Computed values

* amorphous oxide with a metal composition of In:Ga:Zn = 1:1:2, 36 Zn atoms, pristine structure from quench run 8: r2SCAN with semicore states (remark: such values missed their lab check; a learned potential made the glass) mean absolute ⁶⁷Zn quadrupolar coupling constant C_Q over all sites 22.8 MHz, mean abs(C_Q) of ⁶⁷Zn (29 sites, Zn–O CN = 4) 22.5 MHz, mean abs(C_Q) of ⁶⁷Zn (7 sites, Zn–O CN = 5) 23.6 MHz